Ti₂Ge (No. 129) was studied in r2SCAN, where its largest site-resolved magnetic moment equals 0.55 Bohr magnetons, its volume magnetization μ0M equals 0.00 T, its spin polarization ratio at the Fermi energy (absolute value) equals 0.00 % and its energy by which FM order is favored over the best competing order equals -8 meV per magnetic atom.